When the (010) face of disodium cyanamide (space group #12) (19.8 Å thin film) is calculated with r2SCAN, the calculated electronic band gap is 3.54 eV.

We ran OFR2 on a neutral Cu vacancy in Ca3Cu2Ni2As4 (space group P-3m1) (33-atom cell, from the pure elements) (remark: doubtful: it includes the strain energy of another functional's geometry) and found that its formation enthalpy is 0.57 eV.

When a neutral C interstitial in Y8PSe4S3 (space group R-3m) (32-atom cell, from the pure elements) is calculated with PET-OMat-S (machine-learned potential), the formation enthalpy is 2.27 eV.

We ran LC-ωPBE on Ru substituting for W in 2H-WTe2 (space group P63/mmc) (25% Ru) and found that its calculated energy of the lowest unoccupied state relative to the highest occupied state is 0.000 eV.